{"compound": "Ca6BiO8", "space_group": "Fm-3m, #225", "method": "hybrid DFT (HSE06)", "calculated band gap [eV]": 0.00}
{"compound": "BaO", "space_group": "Amm2, #38", "method": "an optimally tuned hybrid with spin-orbit coupling", "calculated band gap [eV]": 2.87, "lab value": "BaO (Fm-3m): band gap 3.9 eV"}
{"compound": "KTa50Te10", "space_group": "I4/m, #87", "method": "DFT (r2SCAN)", "calculated band gap [eV]": 0.00}
{"compound": "NdMnAsO", "space_group": "P4/nmm", "method": "hybrid DFT (HSE06)", "remark": "4f levels left out", "calculated band gap [eV]": 1.60}
{"compound": "CaNi4P2", "space_group": "P42/mnm, #136", "method": "DFT (r2SCAN)", "calculated band gap [eV]": 0.00}
{"compound": "V3In2Sn5", "space_group": "P-1, #2", "method": "DFT (r2SCAN)", "calculated band gap [eV]": 0.00}
{"compound": "antiperovskite Sc3TlC", "method": "DFT (r2SCAN)", "calculated band gap [eV]": 0.00}
{"compound": "MnIrB", "space_group": "P-62m, #189", "method": "DFT (r2SCAN)", "calculated band gap [eV]": 0.00}
{"compound": "BaNi2SiO6", "space_group": "Cm, #8", "method": "r2SCAN+U", "calculated band gap [eV]": 0.65}
{"compound": "BaHfSe3", "space_group": "Pnma, #62", "method": "r2SCANh", "calculated band gap [eV]": 1.73}
{"compound": "TiV6Ga", "space_group": "F4132, #210", "method": "DFT (r2SCAN)", "calculated band gap [eV]": 0.00}
{"compound": "Ag3(HSeO4)(SeO4)", "space_group": "P1, #1", "method": "hybrid DFT (HSE06)", "calculated band gap [eV]": 2.65}
{"compound": "Ba2MoN2", "space_group": "P63/m", "method": "r2SCAN+rVV10", "calculated band gap [eV]": 0.00}
{"compound": "Ti6Mn9Ga2Si", "space_group": "P6322", "method": "DFT (PBEsol)", "calculated band gap [eV]": 0.00}
{"compound": "sinoite (Si2ON2)", "method": "r2SCANh", "calculated band gap [eV]": 6.44}
{"compound": "InTiO3", "space_group": "P21/c, #14", "method": "r2SCAN+U", "calculated band gap [eV]": 2.33}
{"compound": "Ti2NbSb", "space_group": "P42/mmc, #131", "method": "DFT (r2SCAN)", "calculated band gap [eV]": 0.00}
{"compound": "ordered InTe0.5Se2.5", "space_group": "P1, #1", "method": "r2SCAN+rVV10", "calculated band gap [eV]": 0.19}
{"compound": "Na2SiH6", "space_group": "P-3m1", "method": "hybrid DFT (HSE06)", "calculated band gap [eV]": 1.88}
{"compound": "RbK5Si6B18", "space_group": "Cm, #8", "method": "hybrid DFT (HSE06)", "calculated band gap [eV]": 3.17}
{"compound": "MgZn2Se3", "space_group": "Cc", "method": "hybrid DFT (HSE06)", "calculated band gap [eV]": 2.79}
{"compound": "B5C2", "space_group": "Cc, #9", "method": "DFT (r2SCAN)", "calculated band gap [eV]": 2.39}
{"compound": "Ga2AlAs3", "space_group": "Cc, #9", "method": "hybrid DFT (HSE06)", "calculated band gap [eV]": 1.86}
{"compound": "LaY2H6", "space_group": "P4/mmm, #123", "method": "hybrid DFT (HSE06)", "calculated band gap [eV]": 0.00}